Simulation summary

Q: What does HSE06 ΔSCF on r2SCAN+rVV10 geometries give for a surface N atom (bonded to 3 Si; 0.4 Å below the adsorbate-free surface's top heavy atom; N-Si 1.68 to 1.78 Å) beside reacted SF6 (split into F2S (on N) and 4 × F (on Si)) on beta-Si3N4 (0001) (clean surface) (at a coverage of 0.67/nm²) (remark: its lab check passed, but had no case like this; the surface is metastable, as it has a lower form; other products may be lower)?
A: The N 1s core-level binding energy (CLBE, from the surface's pre-adsorption vacuum level, aligned to one measured peak) is 403.25 eV and the N 1s CLS relative to the substrate component is 0.59 eV.

Q: What does HSE06 ΔSCF on r2SCAN+rVV10 geometries give for a surface N atom (bonded to Al, and to C of the adsorbate; 0.2 Å below the adsorbate-free surface's top heavy atom) beside reacted CF2 (split into C (on Al and N) and 2 × F (on Al)) on AlN(0001) with 75% F coverage relative to the top-layer Al sites (at a coverage of 1.00/nm²) (remark: its lab check passed, but had no case like this; the slab has an unscreened polarization field; the slab's own field lowers the top's lines by roughly 0.55 eV against the substrate's; other products may be lower)?
A: The N 1s core-level binding energy (CLBE, from the surface's pre-adsorption vacuum level, aligned to one measured peak) is 406.37 eV and the N 1s CLS relative to the substrate component is 2.89 eV.

Task: estimate the r2SCAN ΔSCF on r2SCAN+rVV10 geometries result for an N atom (in C6H17HfN2O; bonded to 2 C and Hf; one of 2 alike) of the adsorbed product of the step O-Hf(NEtMe)3* + H2O → O-Hf(NEtMe)2(OH)* + HNEtMe (earlier: Hf(NEtMe)4 binds at O-H and loses NEtMe as HNEtMe) on non-crystalline HfO2 carrying 6.7 OH per nm² of surface (at a coverage of 0.84/nm²) (remark: its lab check passed, but had no case like this; one small patch, and a learned potential made the glass; the product may have lower forms).
Answer: N 1s core-level binding energy (CLBE, from the surface's pre-adsorption vacuum level, aligned to one measured peak) 401.69 eV